At the transition-state theory on optB88-vdW//r2SCAN+rVV10 level, the reaction O-[C5H10F3Si]* + Ru(EtCp)2 → O-Ru(EtCp)* + [C5H10F3Si]EtCp (Ru(EtCp)2 = bis(ethylcyclopentadienyl)ruthenium) at a full inhibitor layer of (dimethylamino)dimethyl(3,3,3-trifluoropropyl)silane (bound by SiMe2(C2H4CF3)(NMe2) + H* → SiC5H10F3* + C2H7N; 2.1 per nm²) on amorphous SiO₂ with 4.1 OH/nm² (10 Pa gas pressure, 1.45 nm² cell) (remark: not checked against measurements; a higher saddle may lie on the way; one patch of a glass that a learned potential made; the slab has a lower form; with estimated vibrations) shows a log10 of the rate constant of the reaction from the adsorbed state in s⁻¹ (250 °C) of -22.2.
At the r2SCAN+rVV10 level, the reaction RuO4 → RuO3* + O* at a full inhibitor layer of (dimethylamino)dimethyl(octyl)silane (bound by SiMe2(nOct)(NMe2) → SiC12H28N* + ½ H2; 1.9 per nm²) on clean ruthenium (0001) surface (1.57 nm² of surface per supercell) (remark: an unconfirmed saddle) shows a Bader charge of the reacting O atom at the transition state of -0.98 e.
At the rev-vdW-DF2//r2SCAN+rVV10 level, SiCl4 adsorbed on amorphous HfO₂ with 6.7 OH/nm² (1.19 nm² of surface per supercell) (remark: not checked against measurements; one patch of a glass that a learned potential made) shows a molecular adsorption energy (negative if bound) of -1.16 eV.
According to transition-state theory on optB88-vdW//r2SCAN+rVV10, the reaction [C6H6N]* + HfCl4 → Cl* + [C6H6N]HfCl3* at a full inhibitor layer of aniline (bound by aniline → C6H6N* + ½ H2; 3.5 per nm²), less one molecule per cell, on (110)-oriented W with a (2×1) superstructure of O in threefold hollows (one O per two surface W atoms) (10 Pa gas pressure, 1.70 nm² cell) (remark: not checked against measurements; from a constrained structure, not a true saddle; with estimated vibrations) has a Arrhenius activation energy of the reaction from the adsorbed state (250 °C) of 0.39 eV, a log10 of the rate constant of the reaction from the adsorbed state in s⁻¹ (250 °C) of 9.4 and a log10 of the forward rate per site in s⁻¹, ignoring the reverse reaction (250 °C) of 3.5.
At the rev-vdW-DF2//r2SCAN+rVV10 level, the reaction ZrCp(NMe2)3 → Zr(NMe2)3* + C5H5* (ZrCp(NMe2)3 = (cyclopentadienyl)tris(dimethylamido)zirconium) on clean (100)-oriented TiN surface (1.16 nm² of surface per supercell) (remark: not checked against measurements) shows a reaction energy (from the separated reactants to the adsorbed products) of -1.77 eV.
According to optB88-vdW//r2SCAN+rVV10, HfCl4 adsorbed on a full inhibitor layer of octylphosphonic acid (bound by OctPO3H2 → PC8H18O3* + ½ H2; 5.4 per nm²) on clean copper (111) surface (1.48 nm² of surface per supercell) (remark: not checked against measurements) has a molecular adsorption energy (negative if bound) of -0.44 eV.
At the transition-state theory on rev-vdW-DF2//r2SCAN+rVV10 level, the reaction MoCl5 → MoCl4* + Cl* at a full inhibitor layer of phenylphosphonic acid (bound by PhPO3H2 → PC6H6O3* + ½ H2; 2.0 per nm²) on clean molybdenum (110) surface (10 Pa gas pressure, 1.54 nm² cell) (remark: not checked against measurements; each molecule is taken to wait as the bound ion; from a constrained structure, not a true saddle; the adsorbed precursor is ionized, so this holds only at about one per cell; the inhibitors move aside, over an unknown barrier; with estimated vibrations) shows a Arrhenius activation energy of the reaction from the adsorbed state (400 °C) of 1.40 eV and a log10 of the rate constant of the reaction from the adsorbed state in s⁻¹ (400 °C) of 1.5.
At the transition-state theory on HSE06-D3(BJ)//r2SCAN+rVV10 level, H2 adsorbed on β-Si3N4(0001) with 6.0 OH and 6.0 NH per nm², carrying the product of O-H* + Mo(NtBu)2(NMe2)2 → O-Mo(NtBu)2(NMe2)* + HNMe2 (10 Pa gas pressure, 1.50 nm² cell) (remark: not checked against measurements; the precursor's own reaction is doubtful; the slab has a lower form) shows a log10 of the equilibrium fractional coverage by the intact molecule, ignoring reactions (250 °C) of -7.1.